Computed values

1. monoclinic ZnGaInO4 (P2/m, monoclinic), V_Zn–N_O pair, Ga and Zn ordered in rows, charge -2, spin 1/2, on the O site with 2 Ga and 2 Zn at a mean 2.03 Å, about Cs symmetry, nucleus: Zn with 1 N at 1.95 Å and 4 O at 2.00 to 2.15 Å, 1.95 Å from the atom with the most spin: hybrid DFT (HSE06) CQ(⁶⁷Zn) -18.3 MHz, electric field gradient asymmetry parameter 0.02, spin-up minus spin-down electron count in the atom's Voronoi cell 0.002 electrons, l = 0 projected spin population in the atom's PAW sphere -0.007 electrons, p-orbital spin population in the atom's PAW sphere -0.005 electrons, atomic d spin population ρd (PAW sphere) 0.011 electrons
2. wurtzite ZnO (P63mc, hexagonal), Ag_Zn, charge 0, spin 1/2, about C3v symmetry, nucleus: Zn with 4 O at 1.96 to 2.00 Å, 3.26 Å from the atom with the most spin, mean of 3 alike: hybrid DFT (HSE06) CQ(⁶⁷Zn) 8.62 MHz, electric field gradient asymmetry parameter 0.54, spin-up minus spin-down electron count in the atom's Voronoi cell 0.002 electrons, l = 0 projected spin population in the atom's PAW sphere -0.002 electrons, p-orbital spin population in the atom's PAW sphere -0.002 electrons, atomic d spin population ρd (PAW sphere) 0.005 electrons